Ag<sub>2</sub>CuF<sub>4</sub> [Cmce]
functional: PBEsol+U+D3(BJ)
net spin moment: 0.14 μ_B/atom

CuMn<sub>4</sub>Te<sub>8</sub> [F-43m]
functional: r2SCAN meta-GGA
computed electronic band gap: 0.00 eV